interstitial O diffusion along the Σ3 (112)[1-10] symmetric tilt boundary of CsCl-type RuAl | RPBE (remark: not checked against measurements) | segregation energy from the same defect in bulk RuAl (negative if bound) -0.61 eV
diffusion of the interstitial N along the coincidence interface of RuAl(110) with N-terminated TiN(111), periodic interface cell with 13:21 surface cells, 11.3° between the lattices, TiN strain 1.7% × -1.2% | DFT-PBEsol (remark: the same calculation in r2SCAN missed its lab check; an idealized interface) | segregation energy from the same defect in bulk RuAl (negative if bound) -0.25 eV